LDA gives a neutral germanium self-interstitial in ordered Sn0.375Ge0.25Si0.375 (space group #156) (32-atom cell) a theoretical highest occupied to lowest unoccupied eigenvalue gap of 0.000 eV.
HSE06 gives Au substituting for Zn (site 4 of 4) in Zn4STe3 (space group P3m1) (1 in 16) a theoretical highest occupied to lowest unoccupied eigenvalue gap of 0.000 eV.
r²SCAN predicts that C34 O1 Si35 (space group #143) (remark: doubtful) has a theoretical highest occupied to lowest unoccupied eigenvalue gap of 0.458 eV.
HSEsol predicts that O7 Si2 Ti1 Y1 (space group #5) has a theoretical highest occupied to lowest unoccupied eigenvalue gap of 3.102 eV and a highest spin moment of any atom of 0.776 μB.